DFT results

REBO (force field) predicts that a two-dimensional (2D) nanosheet of MoS2 (in-plane uniaxial ε = +1.6%, ⊥ shortest lattice translation, other dimensions kept constant) has an energy relative to the unstrained cell of 3.521 meV/atom and a uniaxial stress, positive in tension of 2.417 N/m.
PBEsol gives Ru2Co3Cu5 (P-6m2) a net magnetic moment of 0.36 μB/atom.